Simulation summary

zinc-blende InSb, platinum at an interstitial site (Pt$_\text{i}$), Δμ$_{i}$ = 0 for all elements, relative to the elemental phases by rev-vdW-DF2 with HSE06 band edges (remark: an unsure finite-size correction; a lower state may be missing; not checked against measurements) -> energy of defect formation with the Fermi level at the gap centre 1.05 eV, defect charge state q (E$_{F}$ at midgap) 0.00 e
cubic diamond (C), substitutional beryllium impurity next to a substitutional magnesium impurity (BeC–MgC), charge +1, spin 1/2, about Cs symmetry, nucleus: Be with 6 C at 1.64 to 1.88 Å and 1 Mg at 1.91 Å, part of the defect, 3.51 Å from the atom with the most spin by HSE06 hybrid DFT -> ⁹Be hyperfine tensor principal value of least absolute size 0.07 MHz, ⁹Be hyperfine tensor principal value intermediate in absolute size -0.28 MHz, largest in absolute value of the three ⁹Be principal hyperfine couplings 0.70 MHz